Simulation summary

r2SCAN+rVV10 run on ZnSn2Se5 (P-1) finished: bulk modulus B = 44 GPa
DFT-r2SCAN run on Y3Ge8(114) surface (Immm) finished: WF = 4.0 eV
DFT-r2SCAN run on zinc metaborate(0001) surface (R-3) finished: ionization energy = 6.5 eV
rev-vdW-DF2 run on Tl2Pb2S3 (R-3m) finished: formation energy = -0.5 eV atom⁻¹
DFT-r2SCAN run on B8 magnesium telluride finished: theoretical minimum vertical gap between the valence and conduction bands = 2.69 eV [expt.: MgTe (zincblende, F-43m): band gap 3.4 eV (direct, low temperature)]
DFT-r2SCAN run on ZnSn3O7 (P-1) finished: magnetic moment per atom = 0.0 μ_B/atom
DFT-r2SCAN run on CoNiSi2 (P2_1) finished: shear modulus G = 100 GPa, Young modulus = 261 GPa
DFT-r2SCAN run on chalcopyrite MgSnP2 finished: bulk modulus B = 63 GPa